compound; symmetry; method; result
LiCd2AlO4; I-42m; MACE-MPA-0 (machine-learned potential); ΔHf -1.96 eV/atom
ZnCdMg2S4; R3m; DFT (PBEsol); "harmonic average of the effective mass of holes over crystal directions 0.545 m_e; Hill shear modulus 20.01 GPa; modulus of elasticity (Hill average) 54.22 GPa; C11 94.77 GPa; C12 47.44 GPa"